Computed values

With r²SCAN with semicore states, we obtain for an O atom (bonded to 1 Ga and 2 Zn at 1.84 to 1.97 Å) in InGaZnO₄ in a low-density amorphous state at 5.53 g/cm³ (quenched sample no. 8, free of defects) (remark: such values missed their lab check; a learned potential made the glass) a C_Q(¹⁷O) of 5.44 MHz.